Q: What does RPBE on r²SCAN geometries give for Pd diffusing by the vacancy mechanism in niobium disilicide [P6222] (on Nb's site, paired with a vacancy of Nb) (remark: not checked against measurements; an upper bound; activation energies built on it missed their lab check)?
A: The migration barrier E_m (∥ [001]) is 4.55 eV, the upper-bound activation energy for migration in three dimensions is 4.73 eV and the energy of the highest solute–vacancy exchange transition state above the lowest-energy solute–vacancy pair is 3.51 eV.

Task: estimate the optB86b-vdW on r²SCAN geometries result for Sb migration by the vacancy mechanism in PtAl2 [Fm-3m] (on Al's site, paired with a vacancy of Al) (remark: the same calculation in r2SCAN missed its lab check).
Answer: activation energy of diffusion at a fixed vacancy concentration 0.85 eV

Task: estimate the DD-PBE0 on HSE06 geometries result for a Sc substitutional on Al (Sc_Al) in α-alumina (charge +1, spin 1/2, about C1 symmetry, nucleus: Al with 6 O at 1.82 to 1.99 Å, 1.86 Å from the atom with the most spin) (remark: the isotropic part lacks core polarization).
Answer: a_iso(²⁷Al) -26.9 MHz and ²⁷Al dipolar hyperfine coupling b (A_∥ = a_iso + 2b) 0.91 MHz

Q: What does transition-state theory on RPBE//r²SCAN+rVV10 give for the reaction O-SnI3* + H2O → O-SnI2(OH)* + HI (co-reactant's ligand exchange; following O-H* + SnI4 → O-SnI3* + HI; the grafted Sn is bonded to one O and one OH of the surface) on hydroxylated rutile SnO2(110), with 4.7 terminal OH and 4.7 bridging OH per nm² (1.29 nm² cell) (remark: r2SCAN+rVV10 missed its lab check on barriers; sensitive to the slab's thickness; the products lie above the transition state; the saddle may be that of another motion)?
A: The log10(r/s⁻¹) per free site from the gas at 1 Torr and 100 °C is -6.3, the log10(r/s⁻¹) per free site from the gas at 1 Torr and 200 °C is -4.2, the log10(r/s⁻¹) per free site from the gas at 1 Torr and 300 °C is -2.9 and the log10(r/s⁻¹) per free site from the gas at 1 Torr and 400 °C is -1.9.

Q: What does r²SCAN+rVV10 give for the band of the bend of OH bonded to Al (mixed with the torsion of OH2 bonded to Al; Al-O stretch of OH bonded to Al; the lower in wavenumber of 2 such; 5 modes per cell) on AlN(0001) slab with its topmost Al atoms present as 75% Al–OH and 25% Al–H2O (1.0 nm² cell) (remark: not checked against measurements; the slab has an unscreened polarization field; noisy force constants)?
A: The I_IR per cell (E ⊥ surface) is 75 km/mol.

Task: estimate the PBEsol on rescaled r²SCAN geometries result for the complex of substitutional Pt_Ni with off-centre O_Ni in nickel monosilicide [Pnma] (MnP type structure, 96-site supercell, 3.63 Å apart, on lattice sites 2.69 Å apart, sharing no host neighbours, O beside 3 Si) (remark: not checked against measurements; may include binding to the vacancy beside O; the interaction reaches far, so further shells and periodic images may matter).
Answer: binding energy E_b (positive values indicate an attractive interaction) 0.078 eV

Task: estimate the RPBE-D3//r²SCAN+rVV10 result for MoCl5 adsorbed on Si(110), with one H on each top Si atom (coverage 0.80 per nm², intact) (remark: not checked against measurements; the gap nearly closes, so it's sensitive to the cell and method).
Answer: E_slab+ads − E_slab − E_ads,free -0.57 eV

Q: What does r²SCAN+rVV10 give for the etch step *YF2 + HCl(g) → *YF2-Cl + H (on 1 O) (HCl splitting its H-Cl bond) on fluorinated cubic bixbyite Y2O3(111) with F density 9.3 nm⁻² (at a site with one Y that starts bonded to O at 2.20, O at 2.22, O at 2.28, O at 2.33, F at 2.29 and F at 2.38 Å, 1.94 nm² cell) (remark: the surface has many forms, and lower ones may exist)?
A: The zero-point contribution to the adsorption energy of the reactant is 0.05 eV and the vibrational zero-point correction to the product energy with respect to the infinitely separated reactants is 0.14 eV.

Task: estimate the HSE06 on r²SCAN geometries result for a Zn atom (bonded to 4 O; 3.07 Å from the defect) at an O vacancy holding two H (charge 0; as two H on metals; the missing O was bonded to 1 Ga and 3 Zn; nearest metals Ga at 1.6 Å, Zn at 2.1 Å, Zn at 2.2 Å, Zn at 3.0 Å and Zn at 3.5 Å) in amorphous Ga-Zn-O with Ga:Zn = 1:5 (remark: such values missed their lab check; a learned potential made the glass; includes a lasting rearrangement of the glass).
Answer: ⁶⁷Zn quadrupolar coupling constant C_Q 16.4 MHz

Q: What does r²SCAN+rVV10 give for a 3-atom rhenium nucleus on the clean monoclinic HfO2(-111) surface (lowest form found, unreacted with the surface) (remark: this method missed its lab check; rests on an intact structure that is metastable against reacting with the surface; the flat form isn't level)?
A: The average adatom–adatom binding energy per atom of the cluster, isolated-adatom reference (positive = attractive) is 2.32 eV, the E_detach (one atom to an isolated adatom) is 3.80 eV, the energy per metal atom referenced to the bulk phase of the metal is 3.58 eV and the E_b/n relative to isolated gas-phase atoms (positive = bound) is 4.38 eV.

Task: estimate the r²SCAN+rVV10 result for the etch step *PH2 + *PH → *P + PH3(g) (PH3 forming from PH2 and a neighbouring PH; once the site has reacted with 3 HCl) on clean (110) facet of GaP (1.25 nm² cell) (remark: charges from the smooth valence density).
Answer: partial charge (Bader) on the reacting hydrogen at the transition state 0.06 e

Q: What does harmonic transition-state theory on RPBE//rev-vdW-DF2 give for SiHCl3* → SiHCl2* + Cl* on Si-terminated C54-TiSi2(111) with preadsorbed CH3CH(CH3)O at 4.4 nm⁻² (1.36 nm² cell) (remark: the layer has a lower arrangement that the search missed; the surface itself rearranges; counts from the reactant's rearranged layer; the search may have missed a lower arrangement of the layer; the barrier may be too low, as DFT didn't follow the whole path; a lower path may have been missed)?
A: The decadic logarithm of the reactive sticking coefficient at 300 °C in the absence of blocking by the layer is -27.4.

Q: What does HSE06 on r²SCAN+rVV10 geometries give for AlN (wurtzite), In content 12.5% and La content 12.5% of cation sites (stress-free, one quasi-random Al36In6La6N48 cell) (remark: this method missed its lab check)?
A: The calculated E_gap (counting any defect levels) is 3.31 eV.

Q: What does HSE06 on r²SCAN geometries give for a Ga atom (bonded to 4 O; 2.94 Å from the defect) at an O vacancy holding one H (charge -1; as H on metal; the missing O was bonded to 1 In, 1 Ga and 1 Zn; nearest metals Zn at 1.7 Å, In at 1.9 Å, Ga at 2.3 Å, Ga at 2.6 Å and Ga at 3.1 Å) in InGaZnO4 in the amorphous state (remark: such values missed their lab check; a learned potential made the glass; it may ionize in a larger cell; metals trap two of the electrons, and in HSE06 such forms are almost never as stable as charge +1)?
A: The quadrupole interaction constant C_Q of the ⁷¹Ga nucleus is -14.0 MHz.

Q: What does r²SCAN + Landauer transport give for the (31-43) twin interface of WC (WC structure) (remark: this method missed its lab check on pure metals' clean boundaries)?
A: The RA product is 10.7 fΩ m², the mean reflection coefficient for electrons is 74.5 % and the ballistic Landauer conductance per unit area is 0.06954 ×10¹⁵ S/m².

Q: What does LAK on r²SCAN geometries give for an O atom (bonded to 1 In, 1 Ga and 2 Zn at 1.86 to 2.18 Å) in amorphous multicomponent oxide with In, Ga and Zn cations in a mole ratio of 1:3:6 (defect-free, quenched sample 7) (remark: such values missed their lab check; a learned potential made the glass)?
A: The ¹⁷O quadrupole coupling C_Q (eQV_zz/h) is 2.48 MHz.

Task: estimate the HSE06 ΔSCF on r²SCAN geometries result for a vanadium substitutional on Al in rhombohedral perovskite lanthanum aluminate (charge +2, atom: O with 1 V at 1.87 Å, 1 Al at 1.98 Å and 4 La at 2.56 to 2.94 Å, 1.9 Å from the defect) (remark: such values missed their lab check).
Answer: O 1s core-electron binding energy shift (ΔCEBE) relative to the pristine lattice 0.72 eV

Q: What does rev-vdW-DF2 give for Ru in place of one Ti atom 5.1 Å below the Si/Ti-terminated TiSi(210) surface (axes b < c < a)?
A: The Δz of Ru from the topmost clean-surface atoms (positive outward) is -5.14 Å, the Δr(Ru) relative to the lattice site is 0.03 Å, the nearest Ru–Si separation is 2.51 Å, the Ru Bader charge is -0.61 e and the greatest distance moved by a host atom is 0.11 Å.

Task: estimate the DFT (r2SCAN) result for silica (11-20) [P3121] (α-quartz structure, 17.2 Å slab, relaxed in the 1×1 cell, a corrugated cut whose sides interlock by 1.41 Å, with O outermost on both sides, on one of the slab's two faces, for the O atom 1.35 Å below the outermost atom) (remark: may depend on the slab's thickness; the slab may have begun to change phase, so it may depend on the thickness; the clean faces are a reconstruction, which may need heat to form).
Answer: vertical shift from the bulk lattice site (positive towards the vacuum) -0.12 Å, lateral displacement relative to the bulk-terminated position 0.72 Å, net Bader charge -1.62 e and shortest O-Si interatomic distance 1.595 Å

Task: estimate the transition-state theory with Eckart tunneling on PBE0-D3(BJ)//ωB97X-D3(BJ) result for the ligand exchange Ta(N(CH3)2)5 + SiH2Cl2 → Ta(N(CH3)2)4Cl + SiH2ClN(CH3)2 in the gas phase (remark: not checked against measurements; overstated, as the saddle lies below the reactants).
Answer: log₁₀[k_∞(100 °C)/(cm³ molec⁻¹ s⁻¹)] -18.7, log₁₀[k_∞(200 °C)/(cm³ molec⁻¹ s⁻¹)] -18.2, log₁₀[k_∞(300 °C)/(cm³ molec⁻¹ s⁻¹)] -17.9 and log₁₀[k_∞(400 °C)/(cm³ molec⁻¹ s⁻¹)] -17.7

Task: estimate the DFT (r2SCAN) result for Zr solute atom in the Σ9 (221)/[1-10] symmetric tilt GB of face-centred cubic Rh (substituting on the most compressed Rh site, one solute atom per 0.87 nm²) (remark: this method missed its lab check).
Answer: energy of the segregated solute minus that of the solute on a substitutional site in bulk Rh 0.09 eV

Q: What does ωB97X-D3(BJ) give for the gas-phase protolysis Cu(hfac)(cod) + HI → Cu(cod)I + Hhfac (Hhfac: hexafluoroacetylacetone (enol), cod: 1,5-cyclooctadiene, hfac: hexafluoroacetylacetonate)?
A: The bond length r(Cu–O) (reactant 1, reacting bond) is 1.99 Å, the Mayer bond order of the reacting Cu-O bond in the first reactant is 0.80, the Hirshfeld partial charge on the Cu atom of the first reactant is 0.42 e, the H–I bond length (reacting bond, second reactant) is 1.61 Å and the H–I Mayer bond order in the second reactant (reacting bond) is 0.99.

Q: What does DFT (PBEsol) give for Zr at the Σ9 (111)/(-1-15)[1-10] asymmetric tilt grain boundary in fcc Cu (one solute atom per 1.00 nm²) (remark: the same calculation in r2SCAN missed its lab check)?
A: The segregation energy at the most stable site, relative to a substitutional site in bulk Cu (negative = favorable segregation) is -0.81 eV.

Task: estimate the HISS result for interstitial H (H_i) in cubic scandium oxide [Ia-3] (net spin 1 μB at charge 0 and 0 μB at charge -1) (remark: one charge is never the lowest (negative U); such barriers missed their lab check, and real ones can be far lower).
Answer: classical thermal barrier for electron capture from the 1D configuration-coordinate model, starting charge state 0 0.65 eV, Marcus barrier for conduction-band electron capture by the 0 charge state 0.66 eV and Marcus barrier height for hole trapping at the defect with charge -1 0.15 eV

Task: estimate the PBEsol on HSE06 geometries result for a Rh substitutional on Ti (Rh_Ti) in tetragonal strontium titanate [I4/mcm] (charge 0, spin 1/2, about C1 symmetry, nucleus: Rh with 6 O at 1.93 to 2.01 Å, part of the defect and with the most spin) (remark: transition-metal guests' couplings missed their lab check; some of the distortion may be the host's own; the orbital term is left out, and may be large).
Answer: isotropic ¹⁰³Rh hyperfine coupling a 24.4 MHz and anisotropic ¹⁰³Rh hyperfine constant b (A∥ = a + 2b) 19.2 MHz

Q: What does RPBE on r²SCAN+rVV10 geometries give for a T-phase (P4mm) PbTiO3 (001) layer between two grounded Pt (001) contacts (17 cation planes thick, ending in PbO, fcc Pt strained to fit the film, abrupt single-domain model, with Ba in place of all the outermost cations at its top interface, polarized toward the top interface) (remark: the same calculation in HSE06 missed its lab check; carriers spilled into the film in r2SCAN+rVV10, so barriers and fields reflect a pinned band edge, not the interface)?
A: The φ_Bn at the interface where P points from the electrode into the film is 1.02 eV, the electron barrier height for polarization directed toward the interface is -0.13 eV, the hole injection barrier at the electrode from which the polarization points away is 0.71 eV and the hole barrier height for polarization directed toward the interface is 1.86 eV.

Q: What does PBEsol on HSE06 geometries give for Na on In's site in zinc-blende InP [F-43m] (charge -1, spin 1/2, about C3v symmetry, nucleus: P with 3 In at 2.50 to 2.51 Å and 1 Na at 2.66 Å, 4.55 Å from the atom with the most spin, mean of 3 alike) (remark: the isotropic part lacks core polarization; in a test radical the isotropic part was over 25% off the all-electron value)?
A: The A_iso(³¹P) is 10.3 MHz and the ³¹P anisotropic hyperfine coupling constant b (A∥ = a + 2b) is 9.39 MHz.

Task: estimate the DFT (r2SCAN) result for Ti substituting for Ni at the NiAl(110)/Ta-terminated WC-type TaN(0001) coincidence interface (one solute atom per 1.51 nm², matched at 13:20 surface cells, rotated by 16.1°, TaN strained by 1.5% and -0.6%) (remark: this method missed its lab check; an idealized interface, with no sites tried inside the TaN; the host has moments that may be an artifact; the conductor would break within itself first).
Answer: ΔW_sep per solute atom (Rice-Wang), solute on the NiAl fracture surface, negative for embrittlement 0.12 eV and ΔW_sep (solute on the NiAl fracture surface) 0.01 J/m2

Task: estimate the PBEsol on HSE06 geometries result for a Ti substitutional on Si paired with a Mg substitutional on Si (Ti_Si–Mg_Si) in β-silicon nitride [P63/m] (charge -1, spin 1/2, about C1 symmetry, nucleus: Mg with 4 N at 1.93 to 2.02 Å, part of the defect, 2.02 Å from the atom with the most spin) (remark: the isotropic part lacks core polarization).
Answer: isotropic part of the ²⁵Mg hyperfine tensor 2.15 MHz and ²⁵Mg axial hyperfine parameter b (A∥ = a + 2b) -0.14 MHz

Q: What does hybrid DFT (HSE06) give for an In substitutional on Zr (In_Zr) in monoclinic zirconia (charge +1, spin 1, about C1 symmetry, nucleus: O with 2 Zr at 2.17 to 2.32 Å and 1 In at 2.21 Å, with the most spin) (remark: a lower, rearranged state exists)?
A: The isotropic ¹⁷O hyperfine constant A_iso is -23.3 MHz, the ¹⁷O dipolar hyperfine coupling T (A∥ = a_iso + 2T) is -62.3 MHz, the C_Q(¹⁷O) is -14.3 MHz, the EFG asymmetry (V_xx − V_yy)/V_zz is 0.19, the Voronoi spin population of the atom is 0.865 electrons and the integrated s spin density inside the atomic PAW sphere is 0.012 electrons.

Q: What does RPBE on r²SCAN geometries give for dissolved Pd in WSi2 [I4/mmm] (rich limits set by the pure elements or spontaneous vacancies, ignoring other compounds) (remark: not checked against measurements; may not be converged with the cell's size; this route is in doubt)?
A: The equilibrium interstitial diffusion activation energy Q in the W-rich limit, measured from its lowest-energy site is 6.07 eV and the equilibrium interstitial diffusion activation energy Q in the Si-rich limit, measured from its lowest-energy site is 6.41 eV.

Q: What does DFT (PBEsol) give for polar orthorhombic (Pca21) ZrO2 with Ho on 6.25% of the cation sites and compensating vacancies on 1.56% of the O sites (stress-free, one quasi-random Zr30Ho2O63 cell, uniform polarization reversal with oxygen crossing the cation planes, through Pbcm) (remark: the same calculation in r2SCAN+rVV10 missed its lab check; real films switch at far lower fields)?
A: The E_c,int from the path's maximum slope, forward direction is 15.7 MV/cm and the backward intrinsic coercive field (maximum-slope estimate from the switching path) is 14.7 MV/cm.